First-principles data

compound	symmetry	system	functional	result
intermetallic LaAuSn	No. 216	(1 1 0) surface plane, 9.7 Å film	r2SCAN	mean nearest-neighbour distance 2.909 Å; slab thickness d between the centres of the outermost atoms 7.516 Å; smallest interatomic separation 2.858 Å
intermetallic La2YNi	No. 99	substitutional Fe impurity at the Ni site, 1 in 8	r2SCAN	DOS near EF (about ±0.4 eV) 1.177 states/eV per atom
intermetallic SrLaAu3	No. 63	(0 0 1) surface plane, 4.6 Å film	HSEsol	electron work function 3.54 eV
InGa4P4As	No. 160	(11-20) surface plane, 5.9 Å film	PBEsol	ionisation energy 5.29 eV